Computed values

baddeleyite-type HfO2, B substitutional on Hf, total magnetic moment 2 μB for q = +1 and 1 μB for q = 0 | HISS (remark: it has rearranged away from the named sites; the same atoms are lower as another defect; such values missed their lab check) | FWHM at 0 K of the luminescence from electron capture by a centre of charge +1 0.56 eV
clean GaAs(110) surface, reaction P (adatom) + As (top layer) → P (top layer) + As (adatom) (incorporation of an adatom), surface cell area 1.35 nm² | HSE06-D3(BJ)//r²SCAN+rVV10 (remark: not checked against measurements) | incorporation energy E_inc, negative for favourable incorporation -0.13 eV
pristine W(110), reaction Hf(OtBu)4 → Hf(OtBu)3* + OtBu* (Hf(OtBu)4 = tetrakis(tert-butoxo)hafnium) at a full inhibitor layer of 3-hexyne (bound by hexyne → C6H9* + ½ H2; 3.4 per nm²), less one molecule per cell,, 1.48 nm² supercell, gas pressure 10 Pa | transition-state theory on optB88-vdW//r²SCAN+rVV10 (remark: not checked against measurements; its electronic state is in doubt; with estimated vibrations) | log10[k(250 °C)/s⁻¹] for the adsorbed precursor state reacting -16.5
rutile GeO2 (#136), O vacancy next to the O vacancy, lowest formation energy configuration for each q | HSE06 (remark: the supercell may bias an open shell's anisotropy; not checked against measurements) | CTL (+2/+1) referenced to the valence band edge, cell volume changed hydrostatically by +1.5% 2.965 eV | (+2/+1) charge transition level above the VBM at +2% biaxial strain in the (001) plane 2.953 eV | Fermi level above EV at which the stable charge state changes between +2 and +1, at +1% strain under uniaxial stress along [100] 3.031 eV
wurtzite Al0.67Sc0.33N doped with 8.33% Ga on the cation sites, fully relaxed, single Al28Sc16Ga4N48 SQS | HSE06 (remark: the same calculation in r2SCAN+rVV10 missed its lab check) | high-frequency dielectric constant perpendicular to the c axis 4.81 | high-frequency dielectric constant parallel to the c axis 5.03
SiHBr2 adsorbed on Si-terminated ZrSi2(021) (axes c < a < b) | RPBE//rev-vdW-DF2 (remark: the same calculation in rev-vdW-DF2 missed its lab check) | formation energy taking HBr(g), SiH4(g) and H2(g) as reference states -1.82 eV
OH-terminated amorphous Al2O3 (7.2 OH nm⁻²), Mo(CO)6 adsorbed on a full inhibitor layer of acetic acid (bound by AcOH + OH* → C2H3O2* + H2O; 5.4 per nm²), 1.11 nm² surface unit cell | r²SCAN+rVV10 (remark: one patch of a glass that a learned potential made; the reference layer relaxed to a lower form; the slab has a lower form) | shortest O–Al distance between the molecule and the surface (O in the molecule, Al in the surface) 3.28 Å | z(Mo, precursor) − z(top heavy atom, undisturbed layer) 2.1 Å | net Bader charge of the adsorbed molecule -0.02 e
Si, substitutional Au next to a C interstitial defect, charge 0, spin 3/2, about Cs symmetry, nucleus: Si with 4 Si at 2.32 to 2.36 Å, 3.39 Å from the atom with the most spin, mean of 2 alike | HSE06 (remark: a state with opposed spins is lower; the ground state is unsure; the isotropic part lacks core polarization) | ²⁹Si a_iso -13.4 MHz | ²⁹Si anisotropic hyperfine parameter b (with A∥ = a + 2b) -3.27 MHz